{"compound": "SnGe₁₂Si", "space_group": "R3m, #160", "system": "V_Ge× center (site 9 of 12), 42-site supercell, all Δμ = 0 relative to the elemental phases", "method": "SG4", "remark": "doubtful: it includes the strain energy of another functional's geometry", "ΔEf [eV]": 2.4}
{"compound": "BaVAsO6", "space_group": "P312", "system": "(11-20) surface, 10.0 Å film", "method": "r2SCAN", "remark": "doubtful: the cell isn't fully relaxed", "electron affinity χ [eV]": 5.1}
{"compound": "Fr₂Se", "system": "(110)-oriented film, roughly 15 Å in thickness, outermost Fr sites occupied by K", "method": "HSE06", "ionization potential (IP) [eV]": 4.1}
{"compound": "LiRhZn", "space_group": "Pm, #6", "method": "r2SCAN", "N(E) within ~0.4 eV of EF [states/eV per atom]": 0.541}
{"compound": "BaLa₃In₂", "space_group": "Pmc2₁, #26", "system": "Sn_In center (10-fold site), sublattice concentration 1/8", "method": "WC", "N(E) within ~0.4 eV of EF [states/eV per atom]": 1.117}
{"compound": "HgTlCl", "system": "(100)-oriented film, thickness: approx. 9 Å, indexing: ordered cell, substitution: Br for outermost Cl", "method": "HSE06", "calculated min. direct gap [eV]": 2.124}
{"compound": "Cd₄HgS₄Se", "space_group": "R3m, #160", "method": "N12", "CBM effective mass [mₑ]": 0.09}
{"compound": "Sc6GeSe2S3", "space_group": "C2/m", "method": "r2SCAN", "N(E) within ~0.4 eV of EF [states/eV per atom]": 0.445}